| formula | space group | method | formation energy from the elements [eV atom⁻¹] |
|---|---|---|---|
| Cd2PbGeP4 | I-4 | DFT (LDA) | 0.04 |